Computed values

Q: What does RPBE molecular dynamics give for one impact of a neutral 25 eV C atom on pristine (-111) facet of m-HfO2 (normal impact, aimed 0.1 Å from the top Hf atom, perpendicular distances of the path 1.69 Å to O level with the top and 0.10 Å to Hf 0.9 Å below the top, slab temperature 0 K) (remark: not checked against measurements; one trajectory, not a mean)?
A: The C projectile depth at deepest penetration (from the topmost host atom, positive downward) is -0.24 Å and the highest recoil energy among substrate atoms is 5.60 eV.